{"formula": "4H-SiC", "sg": "P63mc", "case": "Cd on Si's site, 4H polytype, charge 0, spin 1, on the hexagonal site of Si, about Cs symmetry, nucleus: C with 4 Si at 1.88 to 1.89 Å, 2.89 Å from the atom with the most spin, mean of 2 alike", "xc": "r2SCAN on HSE06 geometries", "remark": "in a test radical the isotropic part was over 25% off the all-electron value", "carbon-13 contact hyperfine coupling [MHz]": 8.31, "¹³C anisotropic hyperfine parameter b (A∥ = a + 2b) [MHz]": 4.33}
{"formula": "cubic diamond (C)", "case": "substitutional Tc impurity, charge 0, spin 1/2, about D2d symmetry, nucleus: C with 3 C at 1.50 to 1.51 Å and 1 Tc at 1.83 Å, 1.83 Å from the atom with the most spin, mean of 4 alike", "xc": "HSE06", "carbon-13 contact hyperfine coupling [MHz]": -15.2, "¹³C anisotropic hyperfine parameter b (A∥ = a + 2b) [MHz]": 0.68, "net spin within the atom's Voronoi cell [electrons]": 0.010, "s-orbital spin population in the atom's PAW sphere [electrons]": -0.002, "p contribution to the site's PAW-sphere spin magnetisation [electrons]": -0.013}